First-principles data

formula & symmetry & theory & volume [A^3/atom] \\
\hline
SrCa$_3$Ir$_2$Ag$_2$N$_2$ & Pmma & PBEsol & 19.5 \\